We ran r²SCAN+D4 on LiTeCl2 (R-3m, rhombohedral) and found that its volume is 24.8 Å³/atom.